First-principles data

* (101) surface of α-cristobalite SiO2 with 4.9 Q³ silanols/nm², band of the bend of CH bonded to two C and Ir (mixed with the C-C stretch of CH2 bonded to two C; the 5th highest in wavenumber of 8 such; 2 modes per cell) at the reacting site after the step O-H* + Ir(EtCp)(cod) → O-Ir(cod)* + EtCpH (cod = 1,5-cyclooctadiene), 1.6 nm² cell: r²SCAN+rVV10 (remark: such values missed their lab check in r2SCAN+rVV10; the product may have lower forms) harmonic wavenumber (intensity-weighted mean) 988 cm-1
* bare TiN(100), band of the Hf-Cl stretch of Cl bonded to Hf and Ti (2 modes per cell) at the reacting site after the step HfCl4 → HfCl3* + Cl*, 1.2 nm² cell: PBEsol (remark: such values missed their lab check in r2SCAN+rVV10; the product may have lower forms; less sure, as it couples to atoms that were held) harmonic wavenumber (intensity-weighted mean) 343 cm-1
* (0001) surface of β-Si3N4 bearing 6.0 NH2 and 6.0 NH per square nanometer, band of the symmetric N-H stretch of NH2 bonded to Hf (the lower in wavenumber of 2 such; one mode per cell) at the reacting site before the step N-HfCl(NH2)2* + NH3 → N-Hf(NH2)3* + HCl (earlier: HfCl4 binds at N-H and loses Cl as HCl, then NH3 replaces the grafted group's Cl with NH2, releasing HCl (twice)), 1.5 nm² cell: r²SCAN+rVV10 (remark: such values missed their lab check in r2SCAN+rVV10) harmonic wavenumber 3422 cm-1, anharmonic wavenumber (Morse estimate) 3263 cm-1, harmonic wavenumber with D in place of H 2475 cm-1
* ordered Hf0.5Zr0.5O2 in Pc, nearest-neighbor Si_{Hf}–C_{O} pair, polar orthorhombic phase, Hf and Zr in alternate (001) planes, charge -2, at a 4-fold site of O, C1 symmetry, local vibrational mode: the 3rd highest of 3: PBEsol at r²SCAN's lattice (remark: its lab check passed, but had no case like this; the structure may be metastable in r2SCAN; may lie within the host's longitudinal optical band) harmonic wavenumber 769 cm-1
* zinc-blende GaP, nearest-neighbor Si_{Ga}–Si_{Ga} pair, charge +1, C2v symmetry, local vibrational mode: the 2nd highest of 6, shared by the defect's Si and Si: HSE06 at r²SCAN's lattice harmonic wavenumber (64-site cell, one k-point) 456 cm-1
* cubic ZnS, nearest-neighbor H_{i}–V_{Zn} pair, charge -1, C3v symmetry, local vibrational mode: the 3rd highest of 3, mostly of atoms other than the defect's H, 2-fold degenerate, in a phonon gap: PBEsol at r²SCAN's lattice (remark: its lab check passed, but had no case like this) harmonic wavenumber (64-site cell, one k-point) 249 cm-1
* α-Al2O3 in R-3c, C on Al's site next to C on Al's site, charge +4, Ci symmetry, local vibrational mode: the 6th highest of 6, mostly of atoms other than the defect's C and C: r2SCAN (remark: its lab check passed, but had no case like this) harmonic wavenumber 1033 cm-1, harmonic wavenumber (¹³C in place of ¹²C at both of the defect's C) 1032 cm-1
* clean germanium (100) surface with p(2×2) dimer buckling, band of the C-H stretch of CH3 bonded to N (the lower in wavenumber of 2 such; one mode per cell) at the reacting site after the step Hf(NEtMe)4 → Hf(NEtMe)3* + NEtMe*, 1.3 nm² cell: PBEsol (remark: another conformer than in r2SCAN+rVV10; the product may have lower forms) harmonic wavenumber 2920 cm-1
* Ta(110) (clean), band of the bend of CH bonded to two C and Ru (mixed with the C-C stretch of CH bonded to two C and Ru; the highest in wavenumber of 6 such; 2 modes per cell) at the reacting site after the step RuCp2 → Ru(C5H5)* + C5H5*, 1.2 nm² cell: rev-vdW-DF2 (remark: such values missed their lab check in r2SCAN+rVV10; the product may have lower forms) harmonic wavenumber (intensity-weighted mean) 1407 cm-1
* bare GaAs(110), band of the symmetric Si-C stretch of CH3 bonded to Si (one mode per cell) at the reacting site after the step SiMe3(NMe2) → SiMe3* + NMe2*, 1.4 nm² cell: PBEsol (remark: the product may have lower forms) harmonic wavenumber 614 cm-1
* c-In2O3, nearest-neighbor Sn_{In}–N_{O} pair, charge +1, C1 symmetry, local vibrational mode: the only one: PBEsol at r²SCAN's lattice (remark: its lab check passed, but had no case like this; may lie within the host's longitudinal optical band) harmonic wavenumber 627 cm-1
* CuAu-I ordered InGaAs2 in P-4m2, Si on In's site next to interstitial H, In and Ga in alternate (001) planes (the real alloy is mostly random), charge 0, Cs symmetry, local vibrational mode: the 5th highest of 5: r2SCAN harmonic wavenumber 376 cm-1, harmonic wavenumber (³⁰Si in place of ²⁸Si at the defect's Si) 365 cm-1
* Ru(0001) (clean), band of the bend of CH bonded to two C and two Ru (mixed with the skeletal bend at CH bonded to two C and two Ru; bend of CH bonded to two C and Ru; the lower in wavenumber of 2 such; one mode per cell) at the reacting site after the step RuCp2 → Ru(C5H5)* + C5H5*, 1.0 nm² cell: r²SCAN+rVV10 (remark: such values missed their lab check in r2SCAN+rVV10; the product may have lower forms) harmonic wavenumber 786 cm-1
* beta-Ga2O3 in C2/m, nearest-neighbor Si_{Ga}–Li_{Ga} pair, charge +1, at a 4-fold site of Ga, C1 symmetry, local vibrational mode: the highest of 3, mainly a stretch of O-Si: RPBE at r²SCAN's lattice (remark: its lab check passed, but had no case like this) harmonic wavenumber 960 cm-1
* Si (001) (2×1 phase, H-capped elsewhere), band of the Ge-B stretch of BH2 bonded to Ge and Si (mixed with the bend of SiH bonded to B and two Si; skeletal bend at SiH bonded to B and two Si; the lower in wavenumber of 2 such; one mode per cell) at the reacting site after the step BH3(g) → BH2* + H* (at the two atoms of one dimer (bare Si and bare Ge)), 2.4 nm² cell: PBEsol (remark: other bonds also changed, which the equation doesn't show; the product may have lower forms) harmonic wavenumber 518 cm-1
* otherwise clean Si0.75Ge0.25(001)-2×1, band of the bend of SiH bonded to three Si (2 modes per cell) at the reacting site before the step Cl* + H* → HCl(g) (at neighbouring atoms of two dimers in one row (Si-Cl and Si-H)), 2.4 nm² cell: rev-vdW-DF2 harmonic wavenumber (intensity-weighted mean) 586 cm-1
* wurtzite GaN in P63mc, Fe on Ga's site next to Mg on Ga's site, charge 0, Cs symmetry, local vibrational mode: the 3rd highest of 3, in a phonon gap: r2SCAN (remark: its lab check passed, but had no case like this) harmonic wavenumber 362 cm-1, harmonic wavenumber (²⁶Mg in place of ²⁴Mg at the defect's Mg) 358 cm-1
* W(110) (clean), band of the C-H stretch of CH bonded to two C and three W (one mode per cell) at the reacting site after the step RuCp2 → Ru(C5H5)* + C5H5*, 1.1 nm² cell: r²SCAN+rVV10 (remark: such values missed their lab check in r2SCAN+rVV10; the product may have lower forms) harmonic wavenumber 2893 cm-1, anharmonic wavenumber (Morse estimate) 2750 cm-1, harmonic wavenumber with D in place of H 2134 cm-1
* zinc-blende InP in F-43m, nearest-neighbor O_{P}–Mg_{In} pair, charge 0, C3v symmetry, local vibrational mode: the 3rd highest of 4, shared by the defect's Mg and O, in a phonon gap: PBEsol at r²SCAN's lattice (remark: its lab check passed, but had no case like this) harmonic wavenumber (64-site cell, one k-point) 206 cm-1
* cubic Cu2O in Pn-3m, H_{i} center, charge +1, Cs symmetry, further mode above the host's phonon bands: the only one, largest on an O with 4 Cu and 1 H as neighbours: r2SCAN (remark: the structure may be metastable in r2SCAN) harmonic wavenumber 681 cm-1
* hydroxylated m-HfO2(-111) with 2.3 terminal and 2.3 bridging OH groups per nm², band of the antisymmetric deformation of CH3 bonded to C (2 modes per cell) at the reacting site after the step O-H* + Ru(EtCp)(dmpd) → O-Ru(EtCp)* + Hdmpd (dmpd = 2,4-dimethylpentadienyl), 1.3 nm² cell: r²SCAN+rVV10 (remark: such values missed their lab check in r2SCAN+rVV10; the product may have lower forms) harmonic wavenumber (intensity-weighted mean) 1492 cm-1, harmonic wavenumber with D in place of H 1073 cm-1
* amorphous InGaZnO4 with 6.9 OH per nm², band of the bend of OH bonded to In and Zr (the 3rd highest in wavenumber of 3 such; one mode per cell) at the reacting site after the step O-ZrCl3* + H2O → O-ZrCl2(OH)* + HCl (earlier: ZrCl4 binds at O-H and loses Cl as HCl), 1.2 nm² cell: rev-vdW-DF2 (remark: such values missed their lab check in r2SCAN+rVV10; one small patch, and a learned potential made the glass; other bonds also changed, which the equation doesn't show; the product may have lower forms) harmonic wavenumber 762 cm-1
* bare Mo(110), band of the symmetric Si-C stretch of CH3 bonded to Mo and Si (one mode per cell) at the reacting site after the step SiHMe3 → SiMe3* + H*, 1.1 nm² cell: rev-vdW-DF2 (remark: such values missed their lab check in r2SCAN+rVV10; the product may have lower forms) harmonic wavenumber 573 cm-1
* Al(111) (clean), band of the rock of CH3 bonded to N (mixed with the umbrella of CH3 bonded to Si; the highest in wavenumber of 3 such; one mode per cell) at the reacting site after the step SiMe3* → SiMe2* + Me* (earlier: SiMe3(NMe2) dissociates at its bond to NMe2), 1.1 nm² cell: rev-vdW-DF2 (remark: such values missed their lab check in r2SCAN+rVV10; the product may have lower forms) harmonic wavenumber 1190 cm-1